First-principles data

WCu3O6 (Pa-3, #205), temperature: 300 | r²SCAN+U (remark: without scattering by spins) | lattice thermal conductivity along the most conductive direction at 300 K (BTE, r2SCAN+U): 1.57 W/m·K | average lattice thermal conductivity of the isotopically pure crystal at 300 K (BTE, r2SCAN+U): 1.58 W/m·K | κ_L along a at 300 K (BTE, r2SCAN+U): 1.57 W/m·K | b-axis lattice thermal conductivity κ_l at T = 300 K from Boltzmann transport theory at the r²SCAN+U level: 1.57 W/m·K | phonon thermal conductivity in the c direction at 300 K from the BTE with r2SCAN+U force constants: 1.57 W/m·K
Ti5Al2MgN9H2 (R3m, #160) | r²SCAN | total magnetic moment per atom: 0.02 μB/atom
InSCl (Pbca) | HSE06+D3 (remark: relaxed again to a c axis 23% shorter than its try's) | highest Γ-point phonon frequency without LO–TO splitting (HSE06): 351 cm^-1 | HSE06-calculated ratio of the strongest infrared line's strength to the summed strength of all lines: 21 % | HSE06 I_IR of the most intense line: 176 km/mol per formula unit | volume-normalised total infrared band strength at the HSE06 level: 11.75 km/mol per Å³
Bi5Sb3S12 (R3, #146) | r²SCAN+rVV10 | ρ_calc: 5.17 g/cm^3 | formation energy with respect to competing phases: 111 meV per atom | cohesion energy: 3.19 eV/atom